Simulation summary

interstitial H near the HfO2/Ga-terminated GaAs(001) interface, 0.1 Å into the amorphous HfO2 from interface 2, the lower cation-terminated (001) face of GaAs against HfO2, bonded to 1 O at charge +1, bonded to 1 Ga + 1 Hf at charge -1 by TASK (remark: one site in one model; the same calculation in HSE06 missed its lab check) → E(+1/-1) − E_V, with E_V of GaAs 0.89 eV
a Ga dangling bond (backed by two As and one O) with Si in place of the Ga near the interface of Al2O3 on Ga-terminated GaAs(001), 0.7 Å into the GaAs from interface 1, the upper cation-terminated (001) face of GaAs against Al2O3 by HISS (remark: one site in one model; the defect moves or rebonds away from this site; the same calculation in HSE06 missed its lab check) → E(+2/+1) − E_V, with E_V of GaAs 0.43 eV
V_P near the interface of pseudomorphic In0.5Ga0.5P on GaAs(001), 0.7 Å into In0.5Ga0.5P from interface no. 1, site having 3 Ga and 1 In atoms as bonding partners by HSE06 (remark: one site in one model; one charge is only metastable; not converged with the cell's size; this method missed its lab check) → E(-1/-2) − E_V, with E_V of GaAs 1.29 eV, energy from the -1/-2 defect transition level up to the GaAs CBM -0.04 eV, E(-1/-2) − E_V, with E_V of In0.5Ga0.5P 1.64 eV, energy from the -1/-2 defect transition level up to the In0.5Ga0.5P CBM 0.11 eV
near-interface V_As in a pseudomorphic Al0.25Ga0.75As/GaAs(001) heterostructure, interface 1, 3.5 Å into GaAs, 4×Ga coordination by r2SCAN (remark: one site in one model; a metastable level in HSE06; the same calculation in HSE06 missed its lab check) → E(+1/0) − E_V, with E_V of GaAs 0.48 eV, E(0/-1) − E_V, with E_V of GaAs 0.42 eV